Computed values

- TaN(100) (cubic, clean, distorted), surface Ta atom (bonded to 5 N, and to N of the adsorbate; 0.5 Å below the adsorbate-free surface's top heavy atom; one of 3 alike) beside intact adsorbed Hf(NMe2)4, coverage 0.65 × 10¹⁴ cm⁻²: r2SCAN ΔSCF on r2SCAN+rVV10 geometries (remark: its lab check passed, but had no case like this; the thin slab distorts; the surface is metastable, as it has a lower form; the slab is probably too thin, so it may be 0.4 eV off) ΔE_B(Ta 4f7/2) relative to the substrate line -0.10 eV, Ta 4f7/2 XPS shift due to initial-state effects, measured from the substrate's own peak -0.18 eV, screening component of the substrate-referenced tantalum 4f7/2 binding-energy shift 0.08 eV
- pristine monoclinic HfO2(-111), Ta atom (bonded to 5 Cl, and to O of the surface) of intact adsorbed TaCl5, coverage 0.76 × 10¹⁴ cm⁻²: HSE06 ΔSCF on r2SCAN+rVV10 geometries (remark: not checked against measurements; less sure for a transition metal in a compound) ΔE_B(Ta 4f7/2) relative to Ta bound to 5 Cl in TaCl5(g) -1.68 eV
- OH-covered β-Ga2O3(010) (terminal hydroxyl density 5.8 nm⁻², bridging hydroxyl density 5.8 nm⁻²), Ta atom (in C8H24N4Ta; bonded to 4 N, and to O of the surface) of the adsorbed product of the step O-H* + Ta(NMe2)5 → O-Ta(NMe2)4* + HNMe2, coverage 0.73 × 10¹⁴ cm⁻²: r2SCAN ΔSCF on r2SCAN+rVV10 geometries (remark: not checked against measurements; the product may have lower forms; less sure for a transition metal in a compound) Ta 4f7/2 binding-energy shift from the gas-phase Ta(NMe2)5 reference (Ta bonded to 5 N) -0.16 eV, initial-state part of the Ta 4f7/2 shift (relative to Ta bonded to 5 N in gaseous Ta(NMe2)5) 0.51 eV, final-state (screening) part of the Ta 4f7/2 shift (relative to Ta bonded to 5 N in gaseous Ta(NMe2)5) -0.67 eV
- β-Si3N4(0001) with 6.0 NH2 and 6.0 NH per nm², Ta atom (in C12H29N3Ta; bonded to 3 N, and to N of the surface) of the adsorbed product of the step N-H* + Ta(NtBu)(NEt2)3 → N-Ta(NtBu)(NEt2)2* + HNEt2, coverage 0.67 per nm²: PBEsol ΔSCF on r2SCAN+rVV10 geometries (remark: not checked against measurements; the product may have lower forms; less sure for a transition metal in a compound) core-level Ta 4f7/2 binding-energy shift (relative to Ta bonded to 4 N in gaseous Ta(NtBu)(NEt2)3) -0.60 eV
- fluorine-terminated (101) surface of α-cristobalite SiO2 with 4.9 F atoms/nm², Ta atom (bonded to 5 Cl, and to F of the surface) of intact adsorbed TaCl5, coverage 0.61 × 10¹⁴ cm⁻²: PBEsol ΔSCF on r2SCAN+rVV10 geometries (remark: not checked against measurements; less sure for a transition metal in a compound) ΔE_B(Ta 4f7/2) relative to Ta bound to 5 Cl in TaCl5(g) -0.58 eV